Computed values

Within DFT-PBEsol, Sb substituting for Sn in Y2Al3SnSi (space group Cm) (1 in 4) is found to have a substitution energy of -0.18 eV.

Within SevenNet-0 (machine-learned potential), Ni substituting for Co (16-fold site) in Co (space group Fd-3m) (1 in 24) is found to have a substitution energy of 0.22 eV.

Within DFT-PBEsol, Cd_{In} in chalcopyrite copper indium diselenide (space group I-42d, No. 122) (1/8 substitution) is found to have a substitution energy of 0.25 eV.

Within DFT-PBEsol, Ag_{Cu} in Ti-Cu-Al compound TiCuAl3 (space group P3m1, No. 156) (1/6 substitution) is found to have a substitution energy of 0.54 eV.

Al_{In} (site 3 of 4) in In4GaAs2Sb3 (space group Cm, No. 8) (1/12 substitution) was studied in r2SCAN+rVV10+SOC (remark: doubtful: it includes the strain energy of another functional's geometry), where its substitution energy equals -0.20 eV.

Within DFT-PBEsol, Cu_{Zn} in scandium zinc aluminum oxide ScZnAlO4 (space group R3m, No. 160) (at a (0001) biaxial strain of -3% (ordered structure's axes), site fraction 1/4) is found to have a substitution energy of 2.58 eV.

Bi_{Se} (next to 1 Sn and 2 Ti) in titanium tin selenide TiSnSe4 (space group P2/m, No. 10) (1/16 substitution) was studied in optB88-vdW (remark: doubtful: it includes the strain energy of another functional's geometry), where its substitution energy equals -0.01 eV.

P_{As} in Na3AsSe3 (space group P213, No. 198) (1/4 substitution) was studied in r2SCAN+rVV10 (remark: doubtful: it includes the strain energy of another functional's geometry), where its substitution energy equals 0.15 eV.

Zn_{Mg} in magnesium oxide (space group Fm-3m, No. 225) (1/16 substitution) was studied in DFT-PBEsol, where its substitution energy equals 2.84 eV.

Within PBE+D3(BJ), Zn_{Ga} (site 1 of 2) in indium gallium aluminum phosphide InGaAlP3 (space group P3m1, No. 156) (1/6 substitution) (remark: doubtful: it includes the strain energy of another functional's geometry) is found to have a substitution energy of 0.98 eV.

Si_{Sb} (site 2 of 2) in Ga3As2Sb (space group P3m1, No. 156) (1/6 substitution) was studied in DFT (LDA) (remark: doubtful: it includes the strain energy of another functional's geometry), where its substitution energy equals 0.50 eV.

Cr_{Ni} in nickel ditelluride (space group Pa-3, No. 205) (1/8 substitution) was studied in MACE-MPA-0 (machine-learned potential), where its substitution energy equals 0.30 eV.

Ge_{P} in Ga2NP (space group R3m, No. 160) (1/7 substitution) was studied in PET-MAD-S 1.6 (machine-learned potential), where its substitution energy equals 2.13 eV.

Within MACE-MPA-0 (machine-learned potential), Ga_{Ge} (site 3 of 6) in Ge6SiC (space group P3m1, No. 156) (1/24 substitution) is found to have a substitution energy of 0.07 eV.

P_{Sn} in SnSi3C4 (space group P-43m, No. 215) (1/4 substitution) was studied in DFT (LDA) (remark: doubtful: it includes the strain energy of another functional's geometry), where its substitution energy equals -1.49 eV.

Within DFT-PBEsol, Cl_{Te} in platinum bismuth telluride PtBiTe (space group P213, No. 198) (1/8 substitution) is found to have a substitution energy of 0.42 eV.